compound; space group; case; theory; result
bismuth telluride (Bi2Te3); P-3m1, No. 164; at 300 kelvin; r2SCAN+rVV10; "3rd-order/2nd-order force ratio in percent for thermal displacements with classical statistics 21; four-phonon share of heat-carrying phonon scattering in per cent 10; tunnelling contribution as a percentage of thermal conductivity 4"
RhAsSe; P2_13, No. 198; at 300 kelvin; DFT (r2SCAN); "3rd-order/2nd-order force ratio in percent for thermal displacements with classical statistics 11; four-phonon share of heat-carrying phonon scattering in per cent 5; tunnelling contribution as a percentage of thermal conductivity 1"
Ca4Sb2Te; I-42d, No. 122; at 300 kelvin; r2SCAN+rVV10; "3rd-order/2nd-order force ratio in percent for thermal displacements with classical statistics 18; four-phonon share of heat-carrying phonon scattering in per cent 5; tunnelling contribution as a percentage of thermal conductivity 12"
YAlSe3; Cmc2_1, No. 36; at 300 kelvin; r2SCAN+rVV10; "3rd-order/2nd-order force ratio in percent for thermal displacements with classical statistics 19; four-phonon share of heat-carrying phonon scattering in per cent 9; tunnelling contribution as a percentage of thermal conductivity 2"
SrGeIrO6; P-31c, No. 163; at 300 kelvin; DFT (r2SCAN); "3rd-order/2nd-order force ratio in percent for thermal displacements with classical statistics 14; four-phonon share of heat-carrying phonon scattering in per cent 5; tunnelling contribution as a percentage of thermal conductivity 3"
MgIn2(BO3)2; P-1, No. 2; at 600 kelvin; DFT (r2SCAN); "3rd-order/2nd-order force ratio in percent for thermal displacements with classical statistics 20; four-phonon share of heat-carrying phonon scattering in per cent 16; tunnelling contribution as a percentage of thermal conductivity 20"
Ba3Cu2O4F2; I4/mmm, No. 139; at 300 kelvin; DFT (r2SCAN); "3rd-order/2nd-order force ratio in percent for thermal displacements with classical statistics 19; four-phonon share of heat-carrying phonon scattering in per cent 10; tunnelling contribution as a percentage of thermal conductivity 7"
Mg6Sn2Ge; Immm, No. 71; at 600 kelvin; DFT (r2SCAN); "3rd-order/2nd-order force ratio in percent for thermal displacements with classical statistics 29; four-phonon share of heat-carrying phonon scattering in per cent 10; tunnelling contribution as a percentage of thermal conductivity 11"
FeAlF6; R-3, No. 148; at 600 kelvin; r2SCAN+U; "3rd-order/2nd-order force ratio in percent for thermal displacements with classical statistics 24; four-phonon share of heat-carrying phonon scattering in per cent 18; tunnelling contribution as a percentage of thermal conductivity 15"
PtTe; R-3m, No. 166; at 300 kelvin; r2SCAN+rVV10; "3rd-order/2nd-order force ratio in percent for thermal displacements with classical statistics 21; four-phonon share of heat-carrying phonon scattering in per cent 7; tunnelling contribution as a percentage of thermal conductivity 1"
Sr3FeN3; Cmcm, No. 63; at 600 kelvin; DFT (r2SCAN); "3rd-order/2nd-order force ratio in percent for thermal displacements with classical statistics 27; four-phonon share of heat-carrying phonon scattering in per cent 10; tunnelling contribution as a percentage of thermal conductivity 15"
YBiMg2O6; R3, No. 146; at 600 kelvin; DFT (r2SCAN); "3rd-order/2nd-order force ratio in percent for thermal displacements with classical statistics 22; four-phonon share of heat-carrying phonon scattering in per cent 6; tunnelling contribution as a percentage of thermal conductivity 12"
Lu3RuO7; Amm2; at 600 K; DFT (r2SCAN); "3rd-order/2nd-order force ratio in percent for thermal displacements with classical statistics 21; four-phonon share of heat-carrying phonon scattering in per cent 15; tunnelling contribution as a percentage of thermal conductivity 37"
RbSnSe2S; P-1, No. 2; at 300 kelvin; r2SCAN+rVV10; "3rd-order/2nd-order force ratio in percent for thermal displacements with classical statistics 20; four-phonon share of heat-carrying phonon scattering in per cent 18; tunnelling contribution as a percentage of thermal conductivity 19"
titanite-type CaSi2O5; C2/c, No. 15; at 300 kelvin; DFT (r2SCAN); "3rd-order/2nd-order force ratio in percent for thermal displacements with classical statistics 12; four-phonon share of heat-carrying phonon scattering in per cent 4; tunnelling contribution as a percentage of thermal conductivity 5"
Mg6NiMnO8; P4/mmm, No. 123; at 600 kelvin; r2SCAN+U; "3rd-order/2nd-order force ratio in percent for thermal displacements with classical statistics 19; four-phonon share of heat-carrying phonon scattering in per cent 11"